r²SCAN+rVV10 with HSE06 band edges run on Ba3Cs2Cu2S10Sb2 (C2/m), barium monovacancy, site 2a at 0 0 0, in the growth that favours it most (remark: further charges may be stable) finished: E_f(q = +2, E_F = E_VBM) = 1.59 eV, E_f(q = +1, E_F = E_VBM) = 1.72 eV, E_f(q = 0, E_F = E_VBM) = 1.71 eV, E_f(q = -2, E_F = E_VBM) = 2.68 eV
r²SCAN with HSE06 band edges run on Sr3Al2P4 (C2/c), interstitial Al, in the growth that favours it most finished: defect formation enthalpy with the Fermi energy at midgap = 1.99 eV
DFT-HSE06 run on monoclinic HfO2, defect pair of a sulfur-on-oxygen substitution and a tungsten-on-hafnium substitution (remark: some electrons of S_O–W_Hf(-3) may be the host's own; a level of S_O–W_Hf may be missing) finished: metastable ε(2−/3−) − E_v = 5.31 eV, metastable E_c − ε(2−/3−) = 0.38 eV
r²SCAN with HSE06 band edges run on H3LiO5S (Pna21), hydrogen monovacancy, site 4a at 0.01 0.18 0.48, in the growth that favours it most (remark: further charges may be stable) finished: E_f(q = 0, E_F = E_VBM) = 0.84 eV, E_f(q = -1, E_F = E_VBM) = 3.25 eV
r²SCAN with HSE06 band edges run on cubic antiperovskite Ca3GeO (Pm-3m), oxygen antisite on the germanium site, in the growth that favours it most (remark: further charges may be stable) finished: E_f(q = +2, E_F = E_VBM) = 3.29 eV, E_f(q = +1, E_F = E_VBM) = 2.79 eV, E_f(q = 0, E_F = E_VBM) = 3.03 eV
DFT-r2SCAN run on Mn (I-43m), single aluminum impurity atom (remark: it replaces Mn) finished: ΔH_sol (elemental solute reference) = -0.70 eV, volume change ΔV = -6.2 Å³ per solute atom
r²SCAN+rVV10 run on Cd3Se4TeZn2 (Imm2), (100)-oriented surface, outermost layer Cd3Se4TeZn2, subsurface Cd3Se4TeZn2 finished: tensile surface stress τ averaged over in-plane directions = 0.5 N/m
r²SCAN+rVV10 run on Bi4F2OSr8 (I4/mmm), (101)-oriented surface, outermost layer half a plane of SrO, subsurface Sr, from the bulk band edges finished: electron affinity χ = 1.53 eV